compound	symmetry	system	theory	remark	result
ring-opening step cyclo[C(CH)CCHCHCH]* -> CHCCHCHCHC* on the Pt(111) surface	-	-	optB88-vdW//rev-vdW-DF2	the same calculation in rev-vdW-DF2 missed its lab check	activation energy (Ea) relative to the adsorbed reactant state 1.01 eV
gaseous W(CO)3(PH3)	-	name: tricarbonyl(phosphine)tungsten	binary-encounter-Bethe (BEB) theory on Hartree-Fock orbitals with an ωB97M-V threshold	not checked against measurements; Hartree-Fock's electronic state may differ from DFT's	electron-impact ionization rate constant (Maxwellian EEDF, Te = 2 eV) 1.3e-15 m³/s; electron-impact ionization rate constant (Maxwellian EEDF, Te = 3 eV) 7e-15 m³/s; electron-impact ionization rate constant (Maxwellian EEDF, Te = 5 eV) 3.3e-14 m³/s; electron-impact ionization rate constant (Maxwellian EEDF, Te = 10 eV) 1.4e-13 m³/s
δ-Al3Ni2	P-3m1, No. 164	-	DFT (r2SCAN)	not checked against measurements	EPC constant λ 0.135; transport electron-phonon coupling constant λtr along a 0.143; λtr along the c axis 0.127; logarithmic mean phonon energy, ω_log 28.1 meV
breaking of the silicon–silicon bond in Si(GeH3)(SiH3)(OH)-SiH3 (a molecular model of SiGe) by the F⁻ ion in water	-	3 additional explicit H₂O, etchant at 1 mol L⁻¹, associative reaction path	r²SCAN-D4/SMD//B3LYP-D4	this method missed its lab check; the change with temperature is unreliable	log10(k_Eyring/s⁻¹) per bond at 80 °C with 1 mol/L etchant 0.9
monoclinic HfO2	P2_1/c, No. 14	Co dopant on a Hf site (Co(Hf)), total magnetic moment 4 μB for q = -1 and 3 μB for q = -2	DFT (r2SCAN)	the host also self-traps holes; such energies were too low in their lab check	vertical emission energy for radiative hole capture at charge state -2 0.99 eV; E_opt (vertical), hole photoionization to the valence band from charge -1 2.65 eV
NO on Si-terminated hexagonal MoSi2(10-11)	-	-	detailed balance with unit sticking on rev-vdW-DF2	this method missed its lab check on binding energies; some starts fell apart, so it may be short-lived	desorption rate constant at 200 °C, log10(k/s⁻¹) -8.7; desorption rate constant at 300 °C, log10(k/s⁻¹) -4.2; desorption rate constant at 400 °C, log10(k/s⁻¹) -1.0
reaction AlH2F(g) + e⁻ → AlHF⁻(g) + H(g)	-	-	r²SCAN-D4//ωB97X-D3(BJ)	not checked against measurements	0 K thermochemical threshold energy 2.26 eV
amorphous Ga2O3	-	Ga atom (bonded to 5 O; 3.88 Å from the defect) at interstitial H (charge +1; as a hydroxyl; nearest metals Ga at 2.4 Å, Ga at 2.5 Å, Ga at 2.6 Å, Ga at 2.7 Å and Ga at 3.2 Å)	LAK on r²SCAN geometries	such values missed their lab check; a learned potential made the glass	C_Q (e²qQ/h) of ⁷¹Ga -24.1 MHz
gas-phase reaction WF6 + HI → WF5I + HF	-	-	CCSD(T)//ωB97X-D3(BJ)	the same calculation in ωB97M-V missed its lab check on activation energies; part of the path wasn't followed, so the barrier may be higher; its basis overbinds saddles with such heavy atoms, so the barrier is probably too low	enthalpy of activation at 298 K (singlet pathway, from separated reactants) 124.1 kJ mol⁻¹
Si(111) with a full layer of F, one on each top Si atom	-	etch step F2(g) → F (on a further Si) + F (on its neighbour Si and a further Si), with the surface's Si-Si parted (the first reaction of F2 near the Si-Si back bond of (*Si)3SiF), simulation cell with a 1.15 nm² cross-section parallel to the surface	HSE06-D3(BJ)//r²SCAN+rVV10	not checked against measurements	ΔE_ads before reaction (negative if bound) -0.04 eV; ΔE from the separated reactants to the product -5.32 eV
Co(tmeda)(CH3)Cl adsorbed on Al/Co-terminated CoAl(110)	-	tmeda: tetramethylethylenediamine	RPBE//rev-vdW-DF2	the same calculation in rev-vdW-DF2 missed its lab check; some starts fell apart, so it may be short-lived	formation energy relative to Co(s), CH4(g), NH3(g), HCl(g) and H2(g) 8.46 eV
Ta adatom on free-standing O-doped 1H-MoSe2 monolayer (one upper-face Se replaced by O)	-	-	r²SCAN+rVV10	this method missed its lab check; the atom pulls one of the sheet's from its place; a lower state that displaces an atom of the sheet isn't counted	maximum binding energy over all sites, relative to the free atom (positive = bound) 5.40 eV; adsorption energy at the most stable site relative to bulk Ta, negative if more stable than the bulk 2.90 eV; lowest-energy-site energy with respect to an adatom on the pristine monolayer -2.89 eV
gas-phase reaction Ti(NHMe)4 → Ti(NHMe)3 + NHMe	-	-	a collision-limit estimate on ωB97M(2)//PBE0-D3(BJ)	not checked against measurements	upper limit of log10 k∞ (k∞ in s⁻¹) at 200 °C -19.3; upper limit of log10 k∞ (k∞ in s⁻¹) at 300 °C -12.7; upper limit of log10 k∞ (k∞ in s⁻¹) at 400 °C -8.1
bare Cu2O(111)	-	ordered monolayer of the phosphonic acid C18H39O3P (R-PO(OH)2 → RPO3H* + H*, R = octadecyl, H* on a surface anion), 4.84 molecules per nm², 3 per cell	r²SCAN+rVV10 on rev-vdW-DF2 geometries	this kind of calculation missed its lab check; such changes were mostly too negative; a non-stoichiometric surface may be more stable; not every molecule is bonded to the surface; protons moved, so the layer isn't quite the equation's product; includes a rearrangement of the surface	surface-dipole contribution to the work function change on coating (vacuum-level step, no band bending) -1.17 eV
a Si dangling bond (backed by one Ge, one O and one Si) with added H near the interface of HfO2/SiO2 on Si0.5Ge0.5(001) strained to Si	-	0.4 Å into the Si0.5Ge0.5 from interface 4, the lower (001) face of Si0.5Ge0.5 against SiO2	hybrid DFT (HSE06)	one site in one model; a lower structure may be missing; this method missed its lab check	energy released on binding a free H atom, with the defect in charge state 0 both before and after 3.64 eV; binding energy (BE) relative to gas-phase atomic H (EF − E_VBM = 0 in Si0.5Ge0.5, positive means bound) 3.64 eV; hydrogen binding energy referenced to the isolated atom (Fermi energy at the center of the Si0.5Ge0.5 bandgap, positive if favorable) 3.64 eV; energy cost of removing the bound H as a free atom with EF at the conduction band edge of Si0.5Ge0.5 3.41 eV
product complex of the gas-phase reaction Si(CH3)3(OCH3) + Si(OH)(NH2)3 → Si(CH3)3(OSi(NH2)3) + CH3OH	-	singlet; second reactant: a molecular model of a silanol on nitride; surface modeled: silicon nitride	ωB97X-D3(BJ)	-	scissile Si–O bond distance 3.95 Å; bond order (Mayer) of the Si–O bond broken on going from reactants to products 0.00; scissile H–O bond distance 3.36 Å; bond order (Mayer) of the H–O bond broken on going from reactants to products 0.00; Si-O bond distance (bond that forms during the reaction) 1.65 Å; Si–O Mayer BO (bond made in the reaction) 1.08